DFT results

Ag2Nb3AsS6 (space group Amm2, no. 38) by r2SCAN -> enthalpy of formation -0.88 eV per atom
Ca6As2PS (space group P2_1/c, no. 14) by r2SCAN+rVV10 -> enthalpy of formation -1.44 eV per atom
Rb2Cu2PdBr6 (space group C2/m, no. 12) by r2SCAN+rVV10 -> enthalpy of formation -0.97 eV per atom
C12H26Br2CaN6O8 (space group P-1, no. 2) by r2SCAN+rVV10 -> enthalpy of formation -0.62 eV per atom
WI2Cl2 (space group Cmmm, no. 65) by r2SCAN+U+rVV10 -> enthalpy of formation -0.55 eV per atom
Nb2MoTe4Se2 (space group R3m) by r2SCAN+rVV10 -> enthalpy of formation -0.54 eV per atom
Hf3Co2Au3 (space group P-62m, no. 189) by r2SCAN -> enthalpy of formation -0.48 eV per atom
Na4CuO3 (space group Cc) by r2SCAN+U -> enthalpy of formation -1.30 eV per atom
CrNbSe4 (space group P-6m2, no. 187) by r2SCAN+rVV10 -> enthalpy of formation -0.76 eV per atom
RhPd14Sb (space group Amm2, no. 38) by r2SCAN -> enthalpy of formation -0.08 eV per atom
CaCr2S4 (space group Imma, no. 74) by r2SCAN -> enthalpy of formation -1.40 eV per atom
Rb4AgCu3F12 (space group I4/mmm) by r2SCAN -> enthalpy of formation -2.31 eV per atom